Simulation summary

Task: estimate the PET-OMat-S (machine-learned potential) result for MgZnBiSbN4 in Pc (+1% biaxial strain in the (001) plane).
Answer: total energy per atom referenced to zero strain 0.500 meV/atom and mean in-plane stress σ<sub>∥</sub> (positive = tensile) 0.511 GPa

Q: What does PBEsol give for double perovskite barium manganese tungstate in Fm-3m (remark: not the ground state)?
A: The volume is 13.5 A^3/atom.

Task: estimate the r2SCAN result for Au3Sb in Pm-3m.
Answer: formation enthalpy 0.11 eV per atom

Q: What does MACE-MPA-0 (machine-learned potential) give for CoNi<sub>2</sub>Zn in P4mm?
A: The elastic tensor component C<sub>44</sub> is 112.5 GPa, the Hill-averaged Poisson ratio is 0.312, the polycrystalline longitudinal elastic wave velocity v<sub>l</sub> is 5.623 km s⁻¹, the transverse wave speed c<sub>T</sub> in a polycrystalline solid is 2.940 km s⁻¹ and the θ<sub>D</sub>^el is 433.1 K.

Q: What does r2SCAN give for YGeNO<sub>2</sub> in Imma?
A: The m<sub>e</sub>* is 0.70 m_0.

Task: estimate the TPSS result for Nb<sub>6</sub>MoPd in Cmmm.
Answer: DOS near E<sub>F</sub> (about ±0.4 eV) 0.843 states/eV per atom

Task: estimate the evGW0@r2SCAN result for RbPbBi in P63mc (+3% biaxial strain in the (11-20) plane).
Answer: theoretical band gap 0.38 eV

Task: estimate the EAM (force field) result for Pt2CuAl in P2/m (+1% uniaxial strain along [001]) (remark: doubtful: it relaxed to a cell whose proportions differ from the given one's by over 8%).
Answer: volume 14.1 A^3/atom

Q: What does MACE-MPA-0 (machine-learned potential) give for In<sub>3</sub>Al<sub>2</sub>GaN<sub>5</sub>As in Cm (-1% axial strain in the [010] direction)?
A: The volume is 14.9 A^3/atom.

Q: What does HSE06 give for Pb2Sc2S3Po2 in P-3m1?
A: The theoretical band gap is 0.00 eV.

Q: What does PET-OMAD-S (machine-learned potential) give for KP6 in Pm-3m?
A: The volume is 28.2 A^3/atom.

Task: estimate the PBEsol+DMFT result for CoIr2Zn in P4mm.
Answer: largest lasting magnetic moment of any d shell in the paramagnetic regime 0.468 μB, largest instantaneous d-shell magnetic moment 1.496 μB and mass enhancement factor 1.435